First-principles data

Calculations on Pb2Te3 (No. 15) with r²SCAN+rVV10 yield a computed direct gap Eg^dir of 0.61 eV and a computed Eg^SOC of 0.26 eV.

Calculations on Ga2S3 (gallium(III) sulfide) (No. 109) with r²SCAN+rVV10 yield a computed direct gap Eg^dir of 3.10 eV. Measurements on Ga2S3 (Cc) find a band gap of 3.2 eV.

With r2SCAN meta-GGA, we obtain for AgZnVO4 (No. 82) a computed direct gap Eg^dir of 2.58 eV.

With r2SCAN meta-GGA, we obtain for NaCa3RuO6 (R-3c) a computed direct gap Eg^dir of 1.53 eV.

With r²SCAN+rVV10, we obtain for Sr(OH)2·H2O (No. 26) a computed direct gap Eg^dir of 5.04 eV.

Calculations on ZrNbO4 (C2/m) with r2SCAN meta-GGA yield a computed direct gap Eg^dir of 0.53 eV.

With r²SCAN+U, we obtain for MgZnMnO4 (Imma) a computed direct gap Eg^dir of 1.96 eV.

Calculations on FeMoO4Cl (No. 129) with r²SCAN+U+rVV10 yield a computed direct gap Eg^dir of 2.53 eV.

Calculations on GaCr(BO3)2 (No. 148) with r²SCAN+U yield a computed direct gap Eg^dir of 3.55 eV.

Calculations on Na5Co2S4Br (I4mm) with r2SCAN meta-GGA yield a computed direct gap Eg^dir of 1.65 eV.

With r2SCAN meta-GGA, we obtain for ZnMnGa4S8 (No. 81) a computed direct gap Eg^dir of 2.54 eV.

Calculations on Na2Pd3O4 (Immm) with r2SCAN meta-GGA yield a computed direct gap Eg^dir of 0.58 eV.

With r²SCAN+rVV10, we obtain for Ba2PCl (No. 166) a computed direct gap Eg^dir of 1.33 eV.

With r2SCAN meta-GGA, we obtain for Na2La2Ti3O10 (No. 139) a computed direct gap Eg^dir of 2.72 eV. In experiments on it, the band gap is 3.5 eV (powder).

Calculations on TaV(PO4)3 (No. 161) with r²SCAN+U yield a computed direct gap Eg^dir of 1.00 eV and a computed Eg^SOC of 0.98 eV.

Calculations on cubic perovskite cesium strontium chloride with r²SCAN+rVV10 yield a computed direct gap Eg^dir of 5.89 eV.